First-principles data

Compound & Symmetry & System & Method & Remark & Formation energy [eV/atom] \\
\hline
Ru4Cu3Ag & R-3m, no. 166 & - & PBEsol & - & 0.4 \\
AgCuAu2Sn2 & Immm, no. 71 & - & PBE & - & -0.1 \\
BiSb3Se2Te4 & Pm, no. 6 & 2D sheet, layer number N = 1 & PBE+D3(BJ) & - & -0.1 \\
GaAlAs2 & Pmn21, no. 31 & - & LDA & doubtful: it includes the strain energy of another functional's geometry & -0.4 \\
Mg4S3Te & Pm, no. 6 & - & MACE-MPA-0 (machine-learned potential) & - & -1.3 \\
Pt6GeGaSi & P-6, no. 174 & - & PET-MAD-S 1.6 (machine-learned potential) & - & -0.5 \\
Hf5Nb3C8 & P4/mmm & - & r2SCAN & doubtful: it includes the strain energy of another functional's geometry & -1.0 \\
BiAsSb2S6 & Cm & - & LDA & doubtful: it relaxed to a cell whose proportions differ from the given one's by over 8% & -0.3 \\
YNb6Sn6 & P6/mmm, no. 191 & - & PBEsol & doubtful: it includes the strain energy of another functional's geometry & -0.4 \\
Ga4Al4SiGe3O20 & P1 & - & PBE & - & -2.2 \\
CoNi4AlSi4 & Cmmm & - & PBEsol & - & -0.5 \\
SiTeS & I212121, no. 24 & - & SevenNet-l3i5 (machine-learned potential) & - & -0.3 \\
CdI2-type TiTe2 & - & 2D sheet, layer number N = 1 & r2SCAN+D3(BJ)-ATM & - & -0.7 \\
CsKPdF6 & F-43m & - & PET-MAD-S 1.6 (machine-learned potential) & - & -2.3 \\
CuAg3Br4 & P-43m, no. 215 & - & PET-MAD-S 1.6 (machine-learned potential) & - & -0.5 \\
In2Al2GaAs5 & C2, no. 5 & - & PBE+D3(BJ) & doubtful: it includes the strain energy of another functional's geometry & -0.3 \\
CaAgP & P-62m, no. 189 & - & PBEsol & - & -0.8 \\
Zn2AsBr & R3m & - & LDA & - & -0.4 \\
GeSn2SiO8 & Pmmm, no. 47 & - & PBE & - & -1.8 \\
Bi3SbTe6 & Cm, no. 8 & 2D sheet, layer number N = 1 & PET-MAD-S 1.6+D3(BJ) (machine-learned potential) & - & -0.2 \\
Nb4C3N2 & C2/m, no. 12 & - & PBE & - & -0.5 \\
Hf4AgZnAlGa5 & P-1, no. 2 & - & PBE & - & -0.3 \\
Mg8Si3Ge & Pm-3m, no. 221 & - & PET-OMat-S (machine-learned potential) & - & -0.2 \\
IrCo2NiAl4 & Pmmm & - & LDA & doubtful: it includes the strain energy of another functional's geometry & -0.8 \\
NaLiNb2O6 & R3, no. 146 & - & PBE & - & -2.5 \\
tetragonal scheelite BiVO4 & - & - & r2SCAN & - & -2.2 \\
cubic BAs & F-43m & - & LDA & doubtful: it includes the strain energy of another functional's geometry & 0.0 \\
K4ICl3 & Pm-3m & - & PBEsol & - & -1.8 \\
Sb4Se2STe3 & C2/m, no. 12 & - & PBEsol & - & -0.2 \\
MoRuN2 & P63/mmc & - & optB88-vdW & doubtful: it includes the strain energy of another functional's geometry & -0.1 \\
ZrSn3Se8 & P-3m1, no. 164 & 2D sheet, layer number N = 1 & PET-MAD-S 1.6+D3(BJ) (machine-learned potential) & - & -0.6 \\
ScInTa2O8 & P2, no. 3 & - & r2SCAN & - & -3.1 \\